DFT results

Formula & System & Method & Lattice parameter along the a axis [Å] & Unit cell dimension c [Å] & Average distance from the dopant site to its 3 nearest neighbors [Å] & Relative change in volume per atom [%] \\
\hline
beta-Si3N4 & point defect S_N (site 1 of 2), substitution level 1/16 & DFT-PBE & 7.843 & 2.961 & 2.158 & 4.687 \\